Calculated properties

SevenNet-0 (machine-learned potential) gives orthorhombic Co2IrNb (Ama2) a bulk modulus of 217 GPa.
PBEsol gives trigonal ordered Cd0.5Hg0.5Te (P3m1) (3/3 superlattice) a bulk modulus of 41 GPa.
MACE-MPA-0 (machine-learned potential) predicts that trigonal Ru3Ir3Nb2 (P-3m1) (2/2 superlattice) has a bulk modulus of 317 GPa.
MACE-MPA-0 (machine-learned potential) gives monoclinic IrCoTi8 (P2_1/m) (2/2 superlattice) a bulk modulus of 141 GPa.
MACE-MPA-0 (machine-learned potential) predicts that trigonal Al2PdNiMg4 (P-3m1) (2/2 superlattice) has a bulk modulus of 74 GPa.
PET-OMat-S (machine-learned potential) predicts that tetragonal NiPt3Fe2 (P4/mmm) has a bulk modulus of 172 GPa.
rVV10 predicts that trigonal Y2H2ClI3 (P3m1) has a bulk modulus of 30 GPa.
PET-OMAD-S (machine-learned potential) gives orthorhombic Cu2V5Ta5 (Pmmm) (1/1 superlattice) a bulk modulus of 170 GPa.
PBEsol gives trigonal K6OS2 (P-3m1) a bulk modulus of 22 GPa.
MACE-MPA-0 (machine-learned potential) predicts that TaVSi4 (P4/nmm) (2 + 2 superlattice) has a bulk modulus of 201 GPa.
r2SCAN predicts that hexagonal ordered Ba0.5Ca0.5Si2 (P6/mmm) (1/1 superlattice) (remark: doubtful: differences from other cells or methods may come from unequal k-meshes, smearings or other settings) has a bulk modulus of 58 GPa.
SevenNet-l3i5+D3(BJ) (machine-learned potential) gives trigonal ordered HgSe0.25Te0.75 (P3m1) a bulk modulus of 39 GPa.
MACE-MPA-0 (machine-learned potential) predicts that Ti2SiGe (Pmc21) (1 + 1 superlattice) has a bulk modulus of 144 GPa.
SevenNet-l3i5 (machine-learned potential) gives orthorhombic Al4Ni2ScLu (Amm2) (1/1 superlattice) a bulk modulus of 98 GPa.
PET-OMat-S (machine-learned potential) predicts that trigonal HgMg2As2 (P3m1) has a bulk modulus of 53 GPa.
PBEsol gives tetragonal Li2Eu2Te2HF (P-4m2) (1/1 superlattice) a bulk modulus of 42 GPa.
r2SCAN gives tetragonal Al2NbTi (P4/mmm) (3/3 superlattice) a bulk modulus of 138 GPa.
EAM (force field) predicts that orthorhombic Ni3Cu3Pt2Co4 (Pmm2) (1/1 superlattice) has a bulk modulus of 177 GPa.
PET-MAD-S 1.6 (machine-learned potential) predicts that monoclinic NbAsP (P2/m) (1/1 superlattice) has a bulk modulus of 117 GPa.
EAM (force field) gives tetragonal CuAlPt2W2 (P4mm) (1/1 superlattice) a bulk modulus of 136 GPa.
PET-OMat-S (machine-learned potential) predicts that tetragonal MgCaGeSiN4 (I-4) (1/1 superlattice) has a bulk modulus of 126 GPa.
MACE-MPA-0 (machine-learned potential) gives trigonal SnNiSb2 (P3m1) a bulk modulus of 51 GPa.
PET-MAD-S 1.6 (machine-learned potential) predicts that monoclinic GaAlCu2Sr2N2 (P2_1/m) (2/2 superlattice) has a bulk modulus of 81 GPa.
PET-OMat-S (machine-learned potential) predicts that trigonal SnGaCr2V2C2 (P-3m1) (2/2 superlattice) has a bulk modulus of 142 GPa.